Computed values

[PET-MAD-S 1.6 (machine-learned potential)] tetragonal TaRb₃O₈ in #121, -1.2% uniaxial deformation along [100]: energy relative to the unstrained cell = 0.525 meV/atom, uniaxial stress, positive in tension = -0.847 GPa
[PET-OMAD-S (machine-learned potential)] orthorhombic Sn₈AuSb in #21, +1.5% equibiaxial strain in (100): energy relative to the unstrained cell = 2.075 meV/atom, mean in-plane stress, positive in tension = 0.816 GPa
[PET-MAD-S 1.6+D3(BJ) (machine-learned potential)] Ba3Sn2As4 in P21/c, +2.4% uniaxial strain along [001]: energy relative to the unstrained cell = 2.856 meV/atom, uniaxial stress, positive in tension = 1.211 GPa
[DFT (LDA)] trigonal ordered Ga₀.₅Al₀.₅N in #156, sheared by +4.5% between the [112̄0] and [11̄00] axes: energy relative to the unstrained cell = 8.078 meV/atom, shear stress = 5.379 GPa
[GFN1-xTB (tight binding)] tetragonal ordered Ge₀.₂₅Si₀.₇₅ in #115, +3.6% equibiaxial strain in (100), other strain components zero: energy relative to the unstrained cell = 30.41 meV/atom, mean in-plane stress, positive in tension = 5.272 GPa
[PET-OMAD-S (machine-learned potential)] orthorhombic Al₆CuRu₅ in #65, -3.6% [001] uniaxial strain, lateral dimensions fixed: energy relative to the unstrained cell = 16.66 meV/atom, uniaxial stress, positive in tension = -11.85 GPa
[PBE+D4] cubic perovskite CsCdF3 in Pm-3m, +2.4% shear strain between [001] and [110]: energy relative to the unstrained cell = 0.745 meV/atom, shear stress = 0.528 GPa
[PET-MAD-S 1.6 (machine-learned potential)] AlGaMgO4 in R3m, +1.2% biaxial strain in the (11-20) plane: energy relative to the unstrained cell = 2.307 meV/atom, mean in-plane stress, positive in tension = 2.974 GPa
[optB88-vdW] ZrCl4 in P2/c, -3% uniaxial strain along [100]: energy relative to the unstrained cell = 1.779 meV/atom, uniaxial stress, positive in tension = -0.682 GPa
[RPBE] MgCd2ZnO4 in Pm, +3.6% shear strain between [100] and [010]: energy relative to the unstrained cell = 1.601 meV/atom, shear stress = 0.936 GPa
[SevenNet-l3i5 (machine-learned potential)] Ge2SiN4 in P21/m, -0.75% biaxial strain in the (001) plane: energy relative to the unstrained cell = 1.474 meV/atom, mean in-plane stress, positive in tension = -2.591 GPa
[PET-OMAD-S (machine-learned potential)] SnGeBi4Te8, sheet, +2% uniaxial strain along a shortest lattice vector, other dimensions held: energy relative to the unstrained cell = 1.713 meV/atom, uniaxial stress, positive in tension = 1.165 N/m
[MACE-MPA-0+D3(BJ) (machine-learned potential)] monoclinic Zn₄CdMg₃O₈ in #6, -1.5% equibiaxial strain in (001): energy relative to the unstrained cell = 3.407 meV/atom, mean in-plane stress, positive in tension = -2.974 GPa
[MACE-MPA-0 (machine-learned potential)] orthorhombic Sn₂Cu₃Ni₃ in #38, -1.5% equibiaxial strain in (001): energy relative to the unstrained cell = 3.792 meV/atom, mean in-plane stress, positive in tension = -3.003 GPa
[SevenNet-l3i5 (machine-learned potential)] tetragonal Ruddlesden-Popper Hf₂Sr₃O₇, +2% [110] uniaxial strain, lateral dimensions fixed: energy relative to the unstrained cell = 4.267 meV/atom, uniaxial stress, positive in tension = 4.494 GPa
[DFT (PBEsol)] tetragonal TiZrHfGeO₈ in #82, +1.5% uniaxial deformation along [001]: energy relative to the unstrained cell = 1.830 meV/atom, uniaxial stress, positive in tension = 3.948 GPa
[PET-OMat-S (machine-learned potential)] Mg3ZnS4 in C2/m, +2.4% biaxial strain in the (010) plane, other dimensions held: energy relative to the unstrained cell = 10.56 meV/atom, mean in-plane stress, positive in tension = 3.827 GPa
[rVV10] molybdic anhydride-II, -0.8% uniaxial deformation along [010]: energy relative to the unstrained cell = 0.529 meV/atom, uniaxial stress, positive in tension = -1.646 GPa
[PET-MAD-S 1.6 (machine-learned potential)] monoclinic ordered Ge₀.₂₅Si₀.₇₅O₂ in #12, +2% equibiaxial strain in (100): energy relative to the unstrained cell = 11.44 meV/atom, mean in-plane stress, positive in tension = 11.00 GPa
[Stillinger-Weber (force field)] Cd3Zn3S5Se in P3m1, +3% uniaxial strain along [11-20], other dimensions held: energy relative to the unstrained cell = 8.132 meV/atom, uniaxial stress, positive in tension = 3.761 GPa
[MACE-MPA-0 (machine-learned potential)] HfMoS4, sheet, +0.75% biaxial strain in its plane: energy relative to the unstrained cell = 1.415 meV/atom, mean in-plane stress, positive in tension = 0.919 N/m
[PET-OMAD-S (machine-learned potential)] PdTa₂S₆, 2D sheet, under an in-plane biaxial strain of +1%: energy relative to the unstrained cell = 2.204 meV/atom, mean in-plane stress, positive in tension = 1.074 N/m
[PET-OMat-S (machine-learned potential)] rhombohedral NiPtK₄ in #166, -1% uniaxial deformation along [11̄00]: energy relative to the unstrained cell = 0.110 meV/atom, uniaxial stress, positive in tension = -0.090 GPa
[SevenNet-0 (machine-learned potential)] HfTiGe2Si2 in C2, -1.6% uniaxial strain along [001]: energy relative to the unstrained cell = 2.332 meV/atom, uniaxial stress, positive in tension = -2.929 GPa